* InGaZnO4 (amorphous, low density, 5.24 g/cm³), O atom (neighbours In at 2.10 Å (which has 4 O), In at 2.11 Å (6 O), In at 2.15 Å (5 O); 3.28 Å from the defect) at an O vacancy (charge +1; the missing O was bonded to 1 In and 2 Zn; nearest metals Zn at 1.7 Å, In at 2.2 Å, Zn at 2.3 Å, Zn at 3.7 Å and In at 4.0 Å): LAK on r2SCAN geometries (remark: not checked against measurements; a learned potential made the glass; this form is never the stable one in HSE06) ¹⁷O Fermi contact term -72.0 MHz, smallest-magnitude principal component of the oxygen-17 hyperfine interaction -56.0 MHz, principal value of A(¹⁷O) with the second-largest magnitude -57.0 MHz, ¹⁷O hyperfine principal value (largest in magnitude) -102 MHz